We ran HSEsol on tetragonal IrPt10Rh (space group I4/mmm, #139) and found that its electronic DOS in a window of about ±0.4 eV centered on the Fermi energy is 1.084 states/eV per atom.

When monoclinic Ag2MgSi2Sr (space group C2/m, #12) is calculated with HSE06, the electronic DOS in a window of about ±0.4 eV centered on the Fermi energy is 0.337 states/eV per atom.

When tetragonal Br4I2K2Te (space group I4/m, #87) is calculated with r2SCAN, the ρ is 3.841 g/cm3, the average nearest-neighbor distance is 2.948 Å, the a-axis lattice constant is 7.637 Å, the unit cell dimension c is 11.55 Å and the average K-site bond length (8 nearest neighbors) is 3.663 Å.

When rhombohedral Pb5Se4Te (space group R3m, #160) (lattice fixed to that of Hg5Se4Te) is calculated with r2SCANh+SOC, the calculated lowest direct bandgap is 0.482 eV.

We ran r2SCAN on rhombohedral Br6CdLi2Sn (space group R3, #146) (-0.75% isotropic strain within the (10-10) plane) and found that its strain-induced change in total energy is 0.378 meV/atom and its mean in-plane stress (negative in compression) is -0.295 GPa.

We ran PBEsol on ScPdSn (space group P63mc) and found that its formation energy per atom is -0.87 eV per atom.

We ran PBEsol on TiWN2 (space group P-6m2) and found that its electronic DOS in a window of about ±0.2 eV centered on the Fermi energy is 0.416 states/eV per atom and its mean Fermi speed is 5.573 10⁵ m/s.

We ran PET-OMat-S (machine-learned potential) on tetragonal CdLiPTe4 (space group I-4, #82) (uniaxially strained by -0.8% along [110]) and found that its strain-induced change in total energy is 0.069 meV/atom and its applied uniaxial stress (σ > 0 for tension) is -0.090 GPa.

We ran HSE12 on monoclinic Br3Zn (space group C2, #5) (lattice fixed to that of CdBr3) (remark: doubtful: it relaxed to a cell whose proportions differ from the given one's by over 8%) and found that its calculated bandgap energy is 4.02 eV.

We ran r2SCAN on orthorhombic CSi7 (space group Pmm2, #25) (uniaxially strained by -2.4% along [010]) and found that its V/N is 17.0 Å³ per atom.

We ran rVV10 on orthorhombic MoS2Se6Ti2W (space group Pmm2, #25) (+1% isotropic strain within the (010) plane) and found that its V/N is 21.5 Å³ per atom.

When orthorhombic Ca2HgRh2 (space group Immm, #71) is calculated with HSE06, the calculated bandgap energy is 0.00 eV.

When monoclinic As2BrClPb4 (space group P2/m, #10) is calculated with HSE06, the calculated bandgap energy is 0.00 eV.

We ran AM05 on rhombohedral Al3FeTi2 (space group R-3m, #166) and found that its electronic DOS in a window of about ±0.4 eV centered on the Fermi energy is 1.072 states/eV per atom, its spin polarization P close to the Fermi level is -6.83 % and its largest atomic spin magnetic moment is 1.268 μB.

When Zn4SSe3 (space group P3m1) (at 4.5 GPa) is calculated with LDA, the calculated bandgap energy is 1.34 eV.

We ran PBEsol on rhombohedral Mo4Nb2TaTi (space group R-3m, #166) and found that its second-order elastic constant C33 is 290.1 GPa, its second-order elastic constant C44 is 77.43 GPa, its polycrystalline Poisson's ratio ν (Hill average) is 0.374, its longitudinal sound speed in the polycrystalline material is 5.434 km/s, its aggregate shear-wave velocity VS is 2.435 km/s and its Debye temperature from elastic wave velocities is 324.1 K.